Computed values

Calculations on the reaction S-S + HBr → S-Br + H-S of one molecule with one S-S bond in amorphous-phase GeS2 (at one 2.05 Å bond picked for a low transition state, with the attacked S bonded to 1 S and 1 Ge, and the leaving S to 1 S and 1 Ge at an angle of 101° to the bond) with r²SCAN+rVV10 (remark: barely checked against measurements; a learned potential made the glass; other bonds change too; probably about 0.2 eV too low, to judge by coupled cluster on molecules; the highest of 2 saddles) yield a saddle-point energy (isolated molecule + pristine glass taken as zero) of 0.59 eV and an activation energy relative to the molecule's lowest-energy state next to the bond of 1.05 eV.
Calculations on the reaction As-As + H2 → As-H + H-As of one molecule with one As-As bond in amorphous-phase As2Se3 (lowest found in a search over such bonds) with rev-vdW-DF2 on r²SCAN+rVV10 geometries (remark: barely checked against measurements; a learned potential made the glass; probably about 0.2 eV too low, to judge by coupled cluster on molecules) yield a saddle-point energy (isolated molecule + pristine glass taken as zero) of 1.63 eV.